| Formula | Symmetry | Functional | Result |
|---|---|---|---|
| tetragonal Au2CuPt | P4mm | r2SCAN | states at the Fermi level 0.34 per eV per atom |
| RbCu4Se3 | P4/mmm | r2SCAN | colour CIELAB (L*) 52; colour CIELAB (a*) -2; colour CIELAB (b*) -1; colour CIELAB (C*) 2 |
| tetragonal GaZr4Ge | I422 | r2SCAN | quadrupole coupling size (Ga) 40.7 MHz; highest NQR line (Ga) 20.3 MHz; field gradient Vzz (Ge) 9.63 ×10²¹ V/m²; field gradient's asymmetry (Ge) 0.00; quadrupole coupling size (Ge) 45.6 MHz; highest NQR line (Ge) 7.61 MHz |
| tetragonal Cu5ZrY4 | P4/mmm | r2SCAN | states at the Fermi level per eV per atom of its element (Y 4d) 0.78; states at the Fermi level per eV per atom of its element (Zr 4d) 1.43; states at the Fermi level per eV per atom of its element (Cu 3d) 0.12 |